formula & system & method & remark & initial-state O 1s binding-energy shift (relative to its element's mean in the defect-free film) [eV] & initial-state O 1s binding-energy shift (relative to the same atom without the defect) [eV] \\
\hline
glassy InGaZnO$_4$ & O atom (neighbours Ga at 1.81 Å (which has 4 O), Zn at 1.97 Å (5 O), In at 2.10 Å (4 O); 3.81 Å from the defect) at interstitial H (charge -1; as H on metal; nearest metals Ga at 1.8 Å, In at 2.0 Å, Zn at 2.3 Å, Ga at 2.9 Å and In at 3.2 Å) & r2SCAN & not checked against measurements; a learned potential made the glass; usually not the lowest form at this charge; includes a lasting rearrangement of the glass; without the cell's charged background, about 0.2 eV higher per unit of positive charge; with the core hole its sign may differ & -0.17 & -0.92 \\